Simulation summary

| Crystal | Space group | measured | Theory | Result |
|---|---|---|---|---|
| Ba3SrPa2O9 | C2 | - | r2SCAN meta-GGA | linear pressure coefficient of Eg 10.0 meV/GPa; calculated change in band gap per unit volumetric strain -1.01 eV; calculated volume deformation potential of the minimum direct band gap -1.04 eV; inverse volume compressibility 102 GPa |
| Mn(HSO4)2 | P21/c | - | r2SCAN+U | linear pressure coefficient of Eg -63.4 meV/GPa; calculated change in band gap per unit volumetric strain 1.67 eV; calculated volume deformation potential of the minimum direct band gap 0.49 eV; d ln μ/d ln V of the magnetic moment μ 0.01; inverse volume compressibility 26.4 GPa |
| trigonal Te | - | pressure slope of the gap -203.4 meV/GPa (trigonal, same for light polarized parallel and perpendicular to c, optical absorption edge), bulk modulus 22 GPa (trigonal) | r2SCAN+rVV10 | linear pressure coefficient of Eg -153 meV/GPa; calculated change in band gap per unit volumetric strain 3.12 eV; calculated volume deformation potential of the minimum direct band gap 3.21 eV; inverse volume compressibility 20.4 GPa |
| Mg2ZnF6 | Pnnm | - | r2SCAN meta-GGA | linear pressure coefficient of Eg 38.0 meV/GPa; calculated change in band gap per unit volumetric strain -2.45 eV; calculated volume deformation potential of the minimum direct band gap -3.05 eV; inverse volume compressibility 64.4 GPa |
| BaAg2GeSeS3 | P1 | - | r2SCAN+rVV10 | linear pressure coefficient of Eg -29.6 meV/GPa; calculated change in band gap per unit volumetric strain 1.24 eV; calculated volume deformation potential of the minimum direct band gap 1.66 eV; inverse volume compressibility 41.8 GPa |
| BaSr3Sn4O12 | Pm | - | r2SCAN meta-GGA | linear pressure coefficient of Eg 69.9 meV/GPa; calculated change in band gap per unit volumetric strain -11.2 eV; inverse volume compressibility 160 GPa |
| C2H12F6N2Si | Pnnm | - | r2SCAN+rVV10 | linear pressure coefficient of Eg 178 meV/GPa; calculated change in band gap per unit volumetric strain -3.05 eV; calculated volume deformation potential of the minimum direct band gap -3.23 eV; inverse volume compressibility 17.1 GPa |
| SrZrO2S | P4mm | - | r2SCAN meta-GGA | linear pressure coefficient of Eg 52.4 meV/GPa; calculated change in band gap per unit volumetric strain -4.61 eV; calculated volume deformation potential of the minimum direct band gap -2.81 eV; inverse volume compressibility 88.1 GPa |
| ZnV2O2F8 | P-1 | - | r2SCAN+rVV10 | linear pressure coefficient of Eg -34.6 meV/GPa; calculated change in band gap per unit volumetric strain 0.59 eV; calculated volume deformation potential of the minimum direct band gap 0.46 eV; inverse volume compressibility 17.1 GPa |
| elpasolite Cs2NaLaBr6 | Fm-3m | - | r2SCAN+rVV10 | linear pressure coefficient of Eg 117 meV/GPa; calculated change in band gap per unit volumetric strain -2.26 eV; calculated volume deformation potential of the minimum direct band gap -2.26 eV; inverse volume compressibility 19.3 GPa |
| K3FeO3 | C2/m | - | r2SCAN+U | linear pressure coefficient of Eg 33.5 meV/GPa; calculated change in band gap per unit volumetric strain -1.41 eV; calculated volume deformation potential of the minimum direct band gap -1.41 eV; d ln μ/d ln V of the magnetic moment μ 0.04; inverse volume compressibility 42.2 GPa |
| Ba2FeScAsO3 | P4/nmm | - | r2SCAN meta-GGA | linear pressure coefficient of Eg -16.4 meV/GPa; calculated change in band gap per unit volumetric strain 1.35 eV; calculated volume deformation potential of the minimum direct band gap 1.35 eV; d ln μ/d ln V of the magnetic moment μ 0.45; inverse volume compressibility 82.5 GPa |